## monoclinic BaCa4Te5 [C2/m], Va_Ca^{0} defect (site 2 of 2), 30 atoms per supercell
DFT (r2SCAN) results
average nearest-neighbor outward relaxation at the defect site: 0.074 Å
largest displacement magnitude among host-lattice atoms: 0.153 Å

## monoclinic MgZrTiO5 [Cm], Va_Zr^{0} defect (site 2 of 2), 48 atoms per supercell
DFT (r2SCAN) results
average nearest-neighbor outward relaxation at the defect site: 0.135 Å
largest displacement magnitude among host-lattice atoms: 0.309 Å

## HfNb2VN4 [P3m1], neutral Nb vacancy (site 1 of 2), 32-atom cell
DFT (r2SCAN) results
average nearest-neighbor outward relaxation at the defect site: 0.053 Å
largest displacement magnitude among host-lattice atoms: 0.081 Å

## tetragonal Pt8Te [I4/mmm], Va_Pt^{0} defect (next to 11 Pt and 1 Te), 27 atoms per supercell
DFT (r2SCAN) results
average nearest-neighbor outward relaxation at the defect site: -0.084 Å
largest displacement magnitude among host-lattice atoms: 0.396 Å

## orthorhombic CsRbS2 [Imm2], Va_Rb^{0} defect, 32 atoms per supercell
DFT (r2SCAN) results
average nearest-neighbor outward relaxation at the defect site: 0.324 Å
largest displacement magnitude among host-lattice atoms: 0.435 Å

## orthorhombic InGa4N5 [Imm2], Va_Ga^{0} defect (site 2 of 2), 30 atoms per supercell
DFT (r2SCAN) results
average nearest-neighbor outward relaxation at the defect site: 0.230 Å
largest displacement magnitude among host-lattice atoms: 0.310 Å

## cubic Ti6ZnBi [Pm-3], Zn_Bi^{0} defect, 32 atoms per supercell
DFT (r2SCAN) results
average nearest-neighbor outward relaxation at the defect site: -0.086 Å
largest displacement magnitude among host-lattice atoms: 0.086 Å

## MnFe6CoB4 [Cmm2], neutral B vacancy (next to 2 B and 8 Fe), 36-atom cell
DFT (r2SCAN) results
average nearest-neighbor outward relaxation at the defect site: -0.017 Å
largest displacement magnitude among host-lattice atoms: 0.084 Å

## monoclinic Ga3Al4P6As [Cm], P_Ga^{0} defect (site 2 of 3), 28 atoms per supercell
DFT (r2SCAN) results
average nearest-neighbor outward relaxation at the defect site: 0.050 Å
largest displacement magnitude among host-lattice atoms: 0.110 Å

## monoclinic Sc4N2Se3 [C2/m], Va_Sc^{0} defect (11-fold site), 27 atoms per supercell
DFT (r2SCAN) results
average nearest-neighbor outward relaxation at the defect site: 0.224 Å
largest displacement magnitude among host-lattice atoms: 0.325 Å

## triclinic Lu4Zr3O12 [P-1], Zr_Lu^{0} defect (site 1 of 2), 38 atoms per supercell
hybrid DFT (HSE06) results
average nearest-neighbor outward relaxation at the defect site: -0.047 Å
largest displacement magnitude among host-lattice atoms: 0.147 Å

## orthorhombic Pd7BiAs2 [Fmmm], Pd_As^{0} defect, 30 atoms per supercell
DFT (r2SCAN) results
average nearest-neighbor outward relaxation at the defect site: 0.112 Å
largest displacement magnitude among host-lattice atoms: 0.122 Å

## tetragonal BaPtZn3 [I4mm], Va_Zn^{0} defect (5-fold site), 25 atoms per supercell
DFT (r2SCAN) results
average nearest-neighbor outward relaxation at the defect site: 0.404 Å
largest displacement magnitude among host-lattice atoms: 0.819 Å

## orthorhombic Al5Sb3Te3 [Pmm2], Te_Sb^{0} defect (site 2 of 2), 44 atoms per supercell
DFT (r2SCAN) results
average nearest-neighbor outward relaxation at the defect site: 0.100 Å
largest displacement magnitude among host-lattice atoms: 0.121 Å

## Ga4Al4AsSb7 [P1], neutral Al vacancy (site 3 of 4), 32-atom cell
DFT (r2SCAN) results
average nearest-neighbor outward relaxation at the defect site: -0.273 Å
largest displacement magnitude among host-lattice atoms: 0.353 Å

## tetragonal LaV2Si2C [P4/mmm], Va_V^{0} defect, 24 atoms per supercell
DFT (PBEsol) results
average nearest-neighbor outward relaxation at the defect site: -0.014 Å
largest displacement magnitude among host-lattice atoms: 0.036 Å

## tetragonal Sr4SbP2 [I-42d], Sb_P^{0} defect, 28 atoms per supercell
DFT (r2SCAN) results
average nearest-neighbor outward relaxation at the defect site: 0.121 Å
largest displacement magnitude among host-lattice atoms: 0.172 Å

## tetragonal Au3Ag2 [P4/m], Va_Au^{0} defect (next to 6 Ag and 6 Au), 30 atoms per supercell
DFT (r2SCAN) results
average nearest-neighbor outward relaxation at the defect site: -0.040 Å
largest displacement magnitude among host-lattice atoms: 0.075 Å

## YRhBi2 [P4/nmm], neutral Y vacancy, 32-atom cell
DFT (r2SCAN) results
average nearest-neighbor outward relaxation at the defect site: -0.017 Å
largest displacement magnitude among host-lattice atoms: 0.198 Å

## Ba2Mg2Ga [C2/c], neutral Ga-on-Mg antisite, 40-atom cell
DFT (r2SCAN) results
average nearest-neighbor outward relaxation at the defect site: -0.080 Å
largest displacement magnitude among host-lattice atoms: 0.210 Å

## tetragonal Zr2FePd9 [P4/mmm], Va_Pd^{0} defect (site 2 of 4), 24 atoms per supercell
DFT (r2SCAN) results
average nearest-neighbor outward relaxation at the defect site: -0.022 Å
largest displacement magnitude among host-lattice atoms: 0.038 Å

## PbSn2S3 [P-1], neutral Sn-on-Pb antisite, 36-atom cell
DFT (r2SCAN) results
average nearest-neighbor outward relaxation at the defect site: -0.069 Å
largest displacement magnitude among host-lattice atoms: 0.104 Å

## hexagonal Ni2Ge [P-62m], Va_Ge^{0} defect (site 1 of 2), 27 atoms per supercell
DFT (r2SCAN) results
average nearest-neighbor outward relaxation at the defect site: -0.128 Å
largest displacement magnitude among host-lattice atoms: 0.223 Å

## tetragonal VPd6Sb [P4/mmm], Sb_V^{0} defect, 32 atoms per supercell
DFT (r2SCAN) results
average nearest-neighbor outward relaxation at the defect site: 0.047 Å
largest displacement magnitude among host-lattice atoms: 0.062 Å